DFT results

According to HSE06, O interstitial near the amorphous HfO2/amorphous InGaZnO4 interface (0.7 Å into the amorphous InGaZnO4 from interface 1, bonded to 1 In + 1 O at charge +1, bonded to 1 Ga + 1 In + 1 Zn at charge -2) (remark: one site in one model) has a net spin moment of the cell at charge +1 of 1 Bohr magnetons, a d(O–O), shortest bond of the O atom, q = +1 of 1.307 angstrom, an atomic charge of O in the intrinsic atomic orbital basis, charge state +1 of -0.23 e and a peak single-atom spin from Hirshfeld population analysis, on O, in the +1 charge state of 0.49 Bohr magnetons. According to r²SCAN+rVV10, B2H6 on θ-TaN(0001), clean Ta-terminated slab (coverage 1.12 per nm², reacted: split into BH (on Ta), 3 × H (on Ta) and BH2 (on Ta), 5 B-H bonds opened) (remark: this method missed its lab check; the surface is metastable, as it has a lower form) has a reactive adsorption energy relative to the gas-phase molecule (negative = exothermic) of -6.95 eV. According to PBEsol, wurtzite AlN with 12.5% Li and 12.5% P on the cation sublattice (stress-free, one quasi-random Al36Li6P6N48 cell, uniform polarization reversal through the layered hexagonal structure) (remark: the same calculation in r2SCAN+rVV10 missed its lab check; real films switch at far lower fields) has an intrinsic Ec from the steepest slope of the path (forward) of 17.1 MV/cm and an intrinsic switching field from the maximum slope of the energy path, backward of 25.4 MV/cm. According to rev-vdW-DF2, the band of the skeletal bend at C bonded to O and Ru (mixed with the skeletal bend at Ru bonded to six C and O; the lower in wavenumber of 2 such; one mode per cell) at the reacting site after the step Ru(chd)(CO)3 → Ru(chd)(CO)2* + CO (chd = 1,3-cyclohexadiene) on hydroxylated α-Al2O3(0001) surface with 15.3 bridging OH groups per nm² (1.4 nm² cell) (remark: such values missed their lab check in r2SCAN+rVV10; the product may have lower forms; less sure, as it couples to atoms that were held) has a harmonic frequency of 422 cm-1. According to optB88-vdW//rev-vdW-DF2, the reaction Mo(C6H6)(CO)3* + O* → Mo(CO)3* + cyclo[CH(O)CHCHCHCHCH]* on Mo(110) precovered with 9.1 O per nm² (1.75 nm² cell) (remark: the same calculation in rev-vdW-DF2 missed its lab check on clean surfaces' barriers; the path's real top is probably higher; only an estimate, as no saddle converged; the clean surface's cell may differ in width; the clean surface's value is doubtful) has a ΔETS relative to the clean surface (gas-phase reference for both) of 2.39 eV. According to LAK on r²SCAN geometries, a Ga atom (bonded to 4 O at 1.80 to 1.90 Å) in amorphous In-Ga-O with In:Ga = 1:5 (defect-free, quenched sample 7) (remark: such values missed their lab check; a learned potential made the glass) has a quadrupole interaction constant C_Q of the ⁷¹Ga nucleus of -19.0 MHz. According to r²SCAN+rVV10, a polar Pca2_1 ZrO2(001) slab between the (110) faces of two molybdenum electrodes shorted together (10 cation planes thick, bcc Mo strained to fit the film, abrupt single-domain model, polarization counted from cubic fluorite, planes counted from the interface that the polarization points away from) (remark: not checked against measurements) has a layer-averaged cation Bader charge (cation layer 7) of 2.68 e, a layer-averaged cation Bader charge (cation layer 8) of 2.68 e, a layer-averaged cation Bader charge (cation layer 9) of 2.67 e and a layer-averaged cation Bader charge (cation layer 10) of 2.26 e. At the r²SCAN level, an O atom (bonded to 3 Ga and 1 Zn; 3.47 Å from the defect) at an O vacancy holding two H (charge +2; as one H on metal and a hydroxyl; the missing O was bonded to 3 Ga; nearest metals Ga at 1.8 Å, Ga at 1.8 Å, Ga at 2.5 Å, Ga at 3.3 Å and Ga at 3.4 Å) in amorphous Ga-Zn oxide (Ga:Zn = 5:1) (remark: such values missed their lab check; a learned potential made the glass) shows a ¹⁷O NMR quadrupolar coupling parameter C_Q of -2.99 MHz and an asymmetry ηQ of the quadrupole coupling tensor of 0.50. According to PBEsol, randomly placed In atoms on Si sites in TiSi2 (Fddd) (11.9 per 100 lattice sites, or 18% of the Si sites) has a typical nearest-neighbor distance d(In–In) of 2.93 angstrom, a typical shortest In–Ti distance for each In atom of 2.70 angstrom, a typical shortest In–Si distance for each In atom of 2.70 angstrom, a typical nearest-neighbor distance d(Ti–Ti) of 3.12 angstrom, a typical shortest Ti–Si distance for each Ti atom of 2.54 angstrom and a typical nearest-neighbor distance d(Si–Si) of 2.53 angstrom. At the HSE06 level, an O vacancy near the interface of orthorhombic HfO2(100) on amorphous Al2O3 (5.8 Å into the orthorhombic HfO2 from interface 2, at a site bonded to 3 Hf) (remark: one site in one model) shows a net spin moment of the cell at charge 0 of 0.00 Bohr magnetons and a shortest distance between Hf atoms on opposite sides of the vacancy, charge state 0 of 3.41 angstrom. At the PBEsol level, the band of the symmetric Ti-F stretch of F bonded to three Ti (mixed with the motion of the slab's own bonds; the lower in wavenumber of 2 such; 11 modes per cell) on TiN(111), with a full layer of F in the places of the next N (0.9 nm² cell) (remark: such values missed their lab check in r2SCAN+rVV10; an idealized termination; less sure, as it couples to atoms that were held) shows an intensity-weighted mean harmonic frequency of 413 cm-1. According to r²SCAN, an interfacial In dangling bond backed by two P and one O, with F added, in Al2O3 on In-terminated InP(001) (0.4 Å into the InP from interface 1, the upper cation-terminated (001) face of InP against Al2O3) (remark: one site in one model; the site was built around H, so may be tight; a lower structure may be missing; the passivant also bonds to other atoms; not checked against measurements) has an E_bind(F) w.r.t. F_i 9.1 Å into InP, positive if bound, EF at CBM(InP) of 1.35 eV. At the r²SCAN molecular dynamics level, the recoil ejection of AlF from the surface of (111)-oriented aluminum with 1.2 × 10¹⁴ fluorine atoms/cm² added to its bare surface (kick along the outward normal to the group AlF as a whole, which has 6 Al-Al bonds to the surface and whose Al lies 1.69 Å below the highest atom, 0.83 nm² cell at 0 K, one trajectory after a recoil of 2.57 eV) shows a potential energy change ΔV at 16.17 fs along the trajectory of 0.12 eV, a potential energy change ΔV at 33.45 fs along the trajectory of 0.53 eV, a potential energy change ΔV at 52.62 fs along the trajectory of 1.14 eV, a potential energy change ΔV at 75.51 fs along the trajectory of 1.74 eV, a potential energy change ΔV at 108.2 fs along the trajectory of 2.08 eV and a potential energy change ΔV at 157.23 fs along the trajectory of 2.25 eV. According to HSE06, model 2 of the a-HfO2/a-SiO2 interface with a nearby O vacancy and added N (0.3 Å into the amorphous HfO2 from interface 1) (remark: one site in one model; not checked against measurements) has a detachment energy of nitrogen as a free atom, with the charge state staying at +1 of 5.14 eV, a detachment energy of nitrogen as a free atom, with the charge state staying at 0 of 5.44 eV and a detachment energy of nitrogen as a free atom when the Fermi level lies at the conduction band edge of amorphous HfO2 of 8.50 eV. At the RPBE//r²SCAN+rVV10 level, the reaction SiH3* → SiH2* + H* (decomposition of an adsorbed fragment; the group's H moves to a surface Al atom that is three or more bonds from its site, and its Si atom bonds to a surface N atom that is two bonds from its site) at two bonded surface atoms (Al-H and N-SiH3) on otherwise clean AlN(10-10) (1.23 nm² cell) (remark: r2SCAN+rVV10 missed its lab check on barriers) shows an activation energy Ea of 1.15 eV and a reverse barrier height of 0.24 eV. According to r²SCAN, a Ga atom (bonded to 4 O; 3.02 Å from the defect) at an O vacancy holding one H (charge +1; as H on metal; the missing O was bonded to 3 Ga; nearest metals Ga at 1.7 Å, Ga at 2.1 Å, Ga at 3.0 Å, Ga at 3.0 Å and Zn at 3.1 Å) in amorphous Ga-Zn-O with Ga:Zn = 2:1 (remark: not checked against measurements; a learned potential made the glass; without the cell's charged background, about 0.2 eV higher per unit of positive charge; with the core hole its sign may differ) has an initial-state gallium 1s core-electron binding energy minus its mean value in the film without defects of 0.08 eV and an initial-state Ga 1s core-level binding energy shift relative to the same atom in the defect-free structure of -0.01 eV. At the ωB97M-V/C-PCM//B3LYP-D4 level, NH3-assisted hydrolysis of the Si–N bond in the SiCN cluster model Si(CH3)(NH2)2-NHSiH3 in aqueous solution (3 further explicit waters, etchant at 1 mol/L, an alternative to the lowest path found, associative path) (remark: this method missed its lab check; ωB97M-V's Si-N barriers are far below those from measured etch rates) shows an activation free energy at 25 °C (largest rise from the reactants or any earlier minimum) of 93.6 kJ/mol. According to r²SCAN+rVV10, wurtzite Al0.67Sc0.33N with Si on 2.08% of the cation sites and C on 2.08% of the anion sites (stress-free, one quasi-random Al31Sc16SiCN47 cell, uniform polarization reversal through the layered hexagonal structure) (remark: this method missed its lab check; real films switch at far lower fields) has an intrinsic Ec from the steepest slope of the path (forward) of 13.1 MV/cm and an intrinsic switching field from the maximum slope of the energy path, backward of 13.6 MV/cm. At the ωB97M-V/SMD//B3LYP-D4 level, cleavage of the gallium-nitrogen (Ga-N) bond of the GaN model cluster Ga(OH)F(H2O)-NHGa(OH)2(H2O) by H2O2 in water, the O-O bond of H2O2 remaining whole (3 further explicit waters, etchant at 1 mol/L, a path on which the metal first binds the new group) (remark: this method missed its lab check; the metal has fewer neighbors than in many solids, so may react far more easily than its film; the metal may hold too few waters; ωB97M-V's barriers on metals are below measured ones; forms with a further bridge, which can be much lower, were left out) shows a gas-phase electronic contribution to ΔG‡ at 25 °C of 104.1 kJ/mol, a ΔΔG‡_solv (continuum model, 25 °C) of -36.4 kJ/mol, a zero-point energy contribution to the Gibbs free energy of activation at 25 °C of -2.7 kJ/mol, a thermal enthalpy contribution to the Gibbs free energy of activation at 25 °C of -1.0 kJ/mol and a ΔG‡ − ΔH‡ at 25 °C (entropic term, −TΔS‡) of 3.3 kJ/mol. According to r²SCAN ΔSCF on r²SCAN+rVV10 geometries, an O atom (bonded to C and Al, and to Si of the surface) of intact adsorbed AlMe2(OiPr) on F-terminated Si(100)-(2×1) (one F per dimer atom) (coverage 0.85 per nm²) (remark: not checked against measurements; at best metastable, as a reacted form is lower) has an O 1s core-electron binding energy shift (ΔCEBE) from O bonded to both C and Al in an isolated (CH3)2AlOCH(CH3)2 molecule of 2.08 eV, an initial-state part of the O 1s shift (relative to O bonded to C and Al in gaseous AlMe2(OiPr)) of 3.97 eV and a final-state (screening) part of the O 1s shift (relative to O bonded to C and Al in gaseous AlMe2(OiPr)) of -1.89 eV. According to r²SCAN on r²SCAN+rVV10 geometries, an F atom (bonded to H, and to Si of the surface) of intact adsorbed HF on beta-Si3N4 (10-10) (clean surface) (coverage 0.76 per nm²) (remark: at best metastable, as a reacted form is lower; less sure, as electrons probably drifted into a level that the hole pulls down) has a net Bader charge of the core-ionized fluorine atom, core-hole charge included of -0.13 e and a screening electrons gained by the adsorbate with the core hole (Bader count, which overstates charge transfer) of 0.24. At the r²SCAN+rVV10 level, the band of the antisymmetric deformation of CH3 bonded to Si (2 modes per cell) at the reacting site after the step SiH3CH3(g) → SiH2CH3* + H* (at the two atoms of one dimer (bare Ge and bare Ge)) on bare germanium (001) surface with a 2×1 reconstruction (2.6 nm² cell) (remark: not checked against measurements; the product may have lower forms) shows an absolute IR intensity A per cell (E-field perpendicular to the surface) of 4.1 km/mol. At the r²SCAN-D4/SMD//B3LYP-D4 level, the reaction of the SiGe model cluster Ge(SiH3)2(OH)-SiH3 with HF2⁻ and NH4⁺ in water that breaks the Ge–Si bond (3 further explicit waters, etchant at 1 mol/L, its parts already together, direct path with no adduct) (remark: this method missed its lab check; the change with temperature is unreliable; ωB97M-V's barriers for Ge and SiGe are far above those from measured etch rates) shows a log₁₀(k_TST/s⁻¹) per bond (80 °C, [preassociated etchant] = 1 M) of -11.1. At the r²SCAN+rVV10 level, a wurtzite Al0.67Sc0.33N(0001) thin-film capacitor with its top and bottom W(110) electrodes shorted together (8 cation planes thick, ordered alloy with zigzag chains of the rarer cation, bcc W strained to fit the film, abrupt single-domain model, with 1/3 N removed for each outermost cation at its top interface, polarized toward the top interface, at the interface that the polarization points away from) (remark: not checked against measurements) shows a N_contacts/A for Sc(film)–W(electrode) of 15.7 per nm², a min. contact length (film Sc to electrode W) of 2.70 angstrom and a ⟨d⟩ of Sc(film)–W(electrode) contacts of 3.31 angstrom.